| Compound | Symmetry | System | Functional | Remark | Result |
|---|---|---|---|---|---|
| In-Ga-Zn oxide (amorphous, 5:1:6 metal atomic ratio) | - | O atom (neighbours In at 2.02 Å (which has 5 O), In at 2.19 Å (6 O), In at 2.20 Å (7 O); 2.93 Å from the defect) at an O vacancy (charge +2; the missing O was bonded to 1 In and 3 Zn; nearest metals Zn at 1.8 Å, Zn at 2.4 Å, Zn at 2.5 Å, Zn at 2.9 Å and In at 3.2 Å), broadened by 1 eV, energy scale aligned to the experimental peak of ZnO | r2SCAN with half a core hole | such values missed their lab check; a learned potential made the glass | O K-edge onset energy (σ = 0.25 Mb) 530.13 eV; E_centroid (O K-edge XAS, 528–548 eV) 538.36 eV; O K-edge XANES peak energy (peak 1 of 3) 532.9 eV; E_peak (O K-edge XAS, 2nd of 3 peaks) 537.9 eV; O K-edge XANES peak position (peak 3 of 3) 544.8 eV |
| 2,2,6,6-tetramethyl-3,5-heptanedione (enol) adsorbed on 4H-SiC(0001), with one OH on each top Si atom | - | coverage 0.56 per nm², intact | r2SCAN+rVV10 | an idealized termination | net atoms-in-molecules (Bader) charge on the adsorbate 0.02 e; VL shift upon adsorption -0.43 eV |
| a single Rh adatom at a B step (with a triangular microfacet) of Rh(111) | - | - | PBEsol | - | step-foot site energy referenced to the terrace -1.088 eV |
| solid Zn(C9H16NO2)2 (C9H16NO2 has SMILES COCCCN=C(C)C=C(C)[O-]) | - | molecular solid, space group: P2/c, formula units per primitive cell: 2 | rev-vdW-DF2 | this method missed its lab check on differences between like compounds | zero-point contribution to ΔH_sub -7.0 kJ/mol |
| Si | Fd-3m | interstitial Ag at the intrinsic stacking fault on (111), charge +1, relative to its lowest site in the bulk | r2SCAN (VASP) | not checked against measurements | site energy at 1.6 Å from the fault center with 6 Si neighbors -0.245 eV; site energy at 4.4 Å from the fault center with 4 Si neighbors -0.014 eV; site energy at 5.1 Å from the fault center with 4 Si neighbors -0.015 eV; site energy at 11.4 Å from the fault center with 4 Si neighbors 0.001 eV |
| O-enriched TaN(001)/a-SiO₂/TaN(001) stack (+4.0 O/nm²) | - | - | HSE06 | one small model of the interface | sheet density of Bader electrons gained by the electrode -4.99 per nm² |
| (Be, Hf)-codoped w-AlN with Be on 4.17% and Hf on 4.17% of cation sites | - | fully relaxed, single Al₄₄Be₂Hf₂N₄₈ SQS | PBEsol | the same calculation in r2SCAN+rVV10 missed its lab check | high-frequency dielectric constant perpendicular to the c axis 4.71; high-frequency dielectric constant parallel to the c axis 4.97 |
| In-Ga-Zn oxide (amorphous, 3:2:1 metal atomic ratio) | - | Ga atom (bonded to 5 O; 3.30 Å from the defect) at interstitial H (charge +1; as a hydroxyl; nearest metals In at 2.4 Å, In at 2.6 Å, Ga at 2.6 Å, Ga at 2.6 Å and Zn at 2.7 Å) | r2SCAN | such values missed their lab check; a learned potential made the glass | ⁷¹Ga quadrupole coupling constant (C_Q) -13.4 MHz; η (EFG) 0.60 |
| 5-atom manganese nucleus on the surface of monolayer MoS₂ | - | lowest total energy among the structures sampled, no cluster-surface reaction | r2SCAN+rVV10 | this method missed its lab check; rests on an intact structure that is metastable against reacting with the surface | dissociation energy for loss of one atom as an isolated adatom 1.15 eV; dissociation energy into adsorbed 3-atom and 2-atom clusters 1.55 eV |
| α-AlF₃ (01-12) surface with one additional AlF₃ unit on it | - | ligand transfer F* + HBr → Br* + HF, which hands Br to the added Al atom (originally bonded to 5 F), 1.92 nm^2 surface supercell | r2SCAN+rVV10 | - | bromine-aluminum distance in the transition-state geometry, for the bond that forms 2.61 Å; hydrogen-fluorine distance in the transition-state geometry, for the bond that forms 1.16 Å; interatomic H-Br distance in the activated complex (bond cleaved by the reaction) 1.68 Å; interatomic F-Al distance in the activated complex (bond cleaved by the reaction) 1.81 Å; minimum possible magnitude of the TS imaginary frequency 246 cm-1 |
| bare Mo(110) | - | surface Mo atom (bonded to 10 Mo, and to In of the adsorbate; level with the adsorbate-free surface's top heavy atom; one of 3 alike) beside intact adsorbed InMe3, coverage 0.89 per nm² | PBEsol ΔSCF on r2SCAN+rVV10 geometries | its lab check passed, but had no case like this; partly dissociated, with a bond stretched by over 18%; at best metastable, as a reacted form is lower | binding energy Eb of the molybdenum 3d5/2 level with respect to the Fermi energy after calibration to one experimental line 227.66 eV; ΔBE(Mo 3d5/2) vs. the substrate peak -0.24 eV |
| In₂O₃(111) (bixbyite, initially clean) + 10.1 H(ads) per nm² | - | removal of one surface atom as H2O(g), 1.78 nm^2 surface supercell | r2SCAN+rVV10 | not checked against measurements; a rebuilt layer, which a real surface needn't reach; an upper bound; electrons probably enter the slab's conduction band, so it's sensitive to the cell and method | E_removal (easiest site found, any ligands from the surface) 0.78 eV |
| AsIn | - | interstitial Si (Siᵢ), q = +2, defect density 1×10²⁰ cm⁻³, without phonon-carrier scattering | PBEsol (partly with r2SCAN force constants) + T-matrix and Boltzmann transport | the same calculation in r2SCAN missed its lab check on dopants that give free carriers; the defect's scattering is probably a little low; the host's gap nearly or wholly closes in this functional | mean defect-induced phonon scattering rate at 0.5 THz 0.037 ns⁻¹; mean defect-induced phonon scattering rate at 1 THz 4.1 ns⁻¹; mean defect-induced phonon scattering rate at 1.5 THz 65 ns⁻¹; mean defect-induced phonon scattering rate at 2 THz 78 ns⁻¹ |
| W(110) (clean surface) | - | reaction Mo(C6H6)2 → Mo(C6H6)* + C6H6* at a full inhibitor layer of butanethiol (bound by BuSH → C4H9* + S* + ½ H2; 2.7 per nm²), simulation cell cross-section 1.48 nm² | rev-vdW-DF2//r2SCAN+rVV10 | not checked against measurements; a structure isn't fully relaxed; from a constrained structure, not a true saddle; the inhibitors move aside, over an unknown barrier | transition-state energy referenced to the reactants at infinite separation 1.43 eV; TS energy on the inhibited surface relative to that on the uninhibited surface, each at its best site 4.55 eV |
| Langmuir–Hinshelwood step acac(a) + HCOOH(a) → Hacac(a) + HCOO(a) over Ru(0001) | - | Hacac: acetylacetone (enol), acac: acetylacetonate | optB88-vdW//rev-vdW-DF2 | not checked against measurements | reaction energy E_rxn, non-interacting separate adsorbates -0.51 eV |
| freestanding (100)-oriented nonpolar Pbcn Hf₀.₅Zr₀.₅O₂ thin film with a thickness of 5 cation layers | - | indexing cell: 4.9 × 5.7 × 5.2 Å, cation order: alternating Hf/Zr planes, adsorbates: none | HSE06 on r2SCAN+rVV10 geometries | this method missed its lab check; the k-mesh can miss a band edge | ionisation potential from the bulk valence band maximum averaged over the two faces 8.69 eV |
| 180° domain wall on (100) in ferroelectric orthorhombic Pca2_1 Hf₀.₅Zr₀.₅O₂ with Ce substituted for Hf at the wall | - | with the tetragonal pattern reversed and the polar layers in register, cations ordered in planes that alternate along c, charge 0, defect at (0, 0, 0) of the non-polar parent's cell, one defect per 51 Å² of wall | LDA on r2SCAN+rVV10 geometries | not checked against measurements | energy difference between the two domains (absolute value) 0.002 eV |
| N₂OSi₂ | Cmc2₁ | Sn on the Si site (SnSi) | G0W0@r2SCAN + r2SCAN relaxation energies | the host's gap may be too narrow; not converged with the cell's size; not checked against measurements | (0/-2) defect level above the top of the valence band 5.28 eV |
| the reaction Al(CH3)ClF* → Al(CH3)Cl* + F* on Al/Rh-terminated RhAl(110) | - | - | harmonic transition-state theory on RPBE//rev-vdW-DF2 | - | log10(kf/s⁻¹) at 200 °C 6.7; log10(kf/s⁻¹) at 300 °C 7.9; log10(kf/s⁻¹) at 400 °C 8.7; log10 of the reverse rate constant in s⁻¹ at 300 °C, per site at unit coverages 11.3; log10 of the reactive uptake coefficient per gas-surface collision at T = 300 °C -1.7 |
| substitutional N on the O site in amorphous Ga-Zn-O (Ga:Zn = 1:1) | - | on a host O site, original nearest neighbours Ga (1.92 Å), Ga (1.96 Å), Zn (2.00 Å) and Zn (2.21 Å) | r2SCAN | a learned potential made the glass; not checked against measurements, and a related check on crystals missed; one site in one model | (+1/-1) defect level above the top of the valence band 0.14 eV |
| V_O near the a-Al₂O₃/bixbyite-In₂O₃(001) interface | - | 7.3 Å into the bixbyite In2O3 from interface 1, at a site bonded to 4 In, Fermi level at the VBM of bixbyite In2O3, against O2 molecules | HSE06 | one site in one model; not checked against measurements | ΔEf, charge state +1 1.26 eV; ΔEf, charge state 0 3.98 eV |
| gaseous CH2CN | - | name: cyanomethyl radical | ωB97M-V//ωB97X-D3(BJ) | - | contribution of carbon 2p atomic orbitals to the molecular orbital that loses an electron on vertical ionization 68 %; contribution of nitrogen 2p atomic orbitals to the molecular orbital that loses an electron on vertical ionization 31 %; RMS radius of the orbital vacated by vertical ionization 1.6 Å |
| gas-phase reaction MoCl5(OiPr) → MoCl5 + OiPr | - | - | a collision-limit estimate on ωB97M(2)//PBE0-D3(BJ) | not checked against measurements | log10(k∞,max/s⁻¹) at 200 °C -4.7; log10(k∞,max/s⁻¹) at 300 °C -0.4; log10(k∞,max/s⁻¹) at 400 °C 2.6 |
| amorphous HfO2 with 6.7 OH per nm² | - | Cl atom (in ClMoO2; bonded to Mo; accepting an H bond from O) of the adsorbed product of the step O-H* + MoO2Cl2 → O-MoO2Cl* + HCl, coverage 0.84 per nm² | HSE06 ΔSCF on r2SCAN+rVV10 geometries | not checked against measurements; one small patch, and a learned potential made the glass; the product may have lower forms | Cl 2p3/2 binding energy minus that of Cl bonded to Mo in gaseous MoO₂Cl₂ -3.32 eV |
| rearranged amorphous Si₃N₄ with NH₂ and NH groups | - | one impact of a neutral 15 eV Ar atom, normal incidence, impact parameters 1.12 Å to N (4.2 Å deep) and 0.41 Å to Si (5.2 Å deep), slab at 0 K, depth measured from the topmost host atom, positive inward | r2SCAN molecular dynamics | the total energy wasn't well conserved; one trajectory, not a mean; a learned potential made the glass | Ek(slab) after 286.3 fs 2.88 eV |
| P21/c ZrO₂ with 18.8% of the cations replaced by Tm, charge-balanced by O vacancies at 4.69% site concentration | - | fully relaxed, single Zr₂₆Tm₆O₆₁ SQS | HSE06 | not checked against measurements; the monoclinic phase is strongly distorted; 4f levels left out | calculated bandgap (counting any defect levels) 5.3 eV |
| the aqueous conversion of [Pd(C2H7NO)(H2O)2]²⁺ (square planar, singlet, ligand bound by 1 alcohol OH and 1 amine N, protonated at coordinated alcohol O) to [Pd(C2H7NO)(H2O)3]²⁺ (square planar, singlet, ligand bound by 1 amine N, protonated at alcohol O) | - | balanced by liquid water; ligand, in any protonation state: ethanolamine | LC-ωPBE-D3(BJ)/SMD//B3LYP-D4 with no outer waters | not checked against measurements | ΔG°(25 °C) 13.2 kJ/mol |
| α-cristobalite SiO₂(101) with a single-silanol density of 4.9 nm⁻², after 4.9 nm⁻² of OH were swapped for Cl | - | 1.63 nm^2 surface supercell | HSE06//r2SCAN+rVV10 | - | valence band edge of the slab, referenced to the vacuum level -9.26 eV; E_LUMO − E_vac of the slab -1.52 eV |
| interstitial H in amorphous In-Ga-Zn-O with an In:Ga:Zn atomic ratio of 1:3:2 | - | q = -1, d(H–Zn) = 1.66 Å, d(H–In) = 1.97 Å, d_min(H···O) = 2.61 Å | r2SCAN | a learned potential made the glass; this method's wavenumbers just missed their lab check | top harmonic frequency among the H vibrations 1571 cm-1; H Bader charge -0.47 e |
| gas-phase DEA channel BCl₂(OH) + e⁻ → BCl(OH)⁻ (as loosely bound fragments) + Cl | - | - | ωB97M-V//ωB97X-D3(BJ) | not checked against measurements | thermochemical threshold at 0 K 3.14 eV |
| the sixth transition state in the aqueous cleavage of the Si-N bond of Si(NH2)F2-N(SiH3)2 (a cluster model of silicon nitride) by HF2⁻ | - | 3 further explicit waters, etchant at 1 mol/L, associative path; at this point: Si-N breaks | ωB97M-V/SMD//B3LYP-D4 | - | bond order (Wiberg) of the Si–N linkage to the departing fragment 0.16; net atomic charge of the silicon centre from intrinsic atomic orbitals 1.95 e; leaving-nitrogen IAO charge -1.15 e |
| PCl₂ + Cl channel of gas-phase PCl₃ dissociation | - | - | ωB97M-V//ωB97X-D3(BJ) | not checked against measurements | bond dissociation energy D_0 3.32 eV |